First-principles data

r2SCAN gives cubic CeO2 (Fm-3m) (fluorite structure, uniaxial tension along [100], all other stress components relaxed) (remark: not checked against measurements; run without spin, though a magnetic state lies lower at the highest stress; in r2SCAN an instability sets in before the peak) a critical engineering strain εc at peak tensile stress of 47.5 %.
PBEsol gives orthorhombic ZrSi2 (Cmcm) (C49 structure, axes c < a < b, in tension along [100], other stresses relaxed) (remark: not checked against measurements; in r2SCAN an instability sets in before the peak) a critical engineering strain εc at peak tensile stress of 20 %.
r2SCAN gives FeAl (Pm-3m) (in tension along [100], other stresses relaxed) (remark: not checked against measurements; a lower, probably false magnetic state was set aside; run without spin, though a magnetic state lies lower at the highest stress; in r2SCAN an instability sets in before the peak) a critical engineering strain εc at peak tensile stress of 17.5 %.
r2SCAN predicts that cubic BaSnO3 (Pm-3m) (cubic perovskite phase, loaded in tension along [111] under uniaxial-stress conditions) (remark: not checked against measurements; in r2SCAN an instability sets in before the peak) has a critical engineering strain εc at peak tensile stress of 35 %.
RPBE gives Ni (Fm-3m) (in tension along [111], other stresses relaxed) (remark: not checked against measurements; in PBEsol an instability sets in before the peak) a critical engineering strain εc at peak tensile stress of 25 %.
RPBE predicts that CuI (F-43m) (in tension along [110], other stresses relaxed) (remark: not checked against measurements; in r2SCAN an instability sets in before the peak) has a critical engineering strain εc at peak tensile stress of 15 %.
RPBE predicts that cubic BaZrO3 (Pm-3m) (cubic perovskite phase, loaded in tension along [111] under uniaxial-stress conditions) (remark: not checked against measurements; in r2SCAN an instability sets in before the peak) has a critical engineering strain εc at peak tensile stress of 50 %.
RPBE predicts that NiAl3 (Pnma) (cementite-type structure, axes c < a < b, in tension along [001], other stresses relaxed) (remark: not checked against measurements) has a critical engineering strain εc at peak tensile stress of 15 %.